Simulation summary

1. tetragonal Co2Ge3Mn2Sr (space group #99): DFT-r2SCAN (remark: the magnetic order is undecided) net moment 0.0 μB/atom
2. orthorhombic N5WY3 (space group #62): DFT-r2SCAN net moment 0.0 μB/atom
3. monoclinic CuO4Ru (space group #13): r2SCAN+rVV10 net moment 0.2 μB/atom
4. orthorhombic AsMnPd (space group #62): DFT-r2SCAN net moment 1.3 μB/atom
5. monoclinic CuF6Pd2 (space group #14): DFT-r2SCAN net moment 0.0 μB/atom
6. cubic CrS4Zn2 (space group #227): r2SCAN+rVV10 net moment 0.3 μB/atom
7. Zr2RuO6 (space group P21/c): DFT-r2SCAN net moment 0.0 μB/atom
8. Li4CaTeI4 (space group C2/m): DFT-r2SCAN net moment 0.0 μB/atom
9. LiSc2O3 (space group Immm): DFT-r2SCAN net moment 0.0 μB/atom
10. orthorhombic As3NbNi2 (space group #26): r2SCAN+rVV10 net moment 0.0 μB/atom
11. monoclinic O2PtV (space group #12): r2SCAN+U (remark: the magnetic order is undecided) net moment 0.3 μB/atom
12. NiCr2GeO6 (space group R3): DFT-r2SCAN net moment 0.0 μB/atom